DFT results

## Pb$_{6}$S$_{2}$TeSe$_{3}$ in Cm, No. 8
r2SCAN results
cell volume per atom: 29.4 A^3/atom

## FeTa$_{3}$S$_{6}$ in P6$_{3}$22, No. 182, Co substituting for Fe, on 1 of 4 sublattice sites
PBEsol results
remark: doubtful
net spin magnetic moment per cell: 1.77 Bohr magnetons

## (101) Al$_{4}$NiSc$_{2}$Ge$_{2}$ surface in I4/mmm, No. 139, slab thickness = 7.8 Å
HSEsol results
vacuum work function: 4.20 eV

## (11-20) ZnLi$_{4}$N$_{2}$ surface in R-3m, No. 166, slab thickness = 7.2 Å
PBEsol results
conduction band minimum below the vacuum level: 2.50 eV